1. InGaZnO4 in a low-density amorphous state at 4.75 g/cm³, O atom (bonded to 2 In and 1 Ga; to 2 In, 1 Ga and 1 Zn without the defect; 3.17 Å from the defect) at an O vacancy holding one H (charge +1; as H on metal; the missing O was bonded to 2 Ga and 1 Zn; nearest metals Zn at 2.0 Å, Ga at 2.5 Å, Ga at 3.3 Å, In at 3.6 Å and In at 3.7 Å): LAK on r2SCAN geometries (remark: such values missed their lab check; a learned potential made the glass; includes a lasting rearrangement of the glass) ¹⁷O quadrupolar coupling constant C_Q 3.92 MHz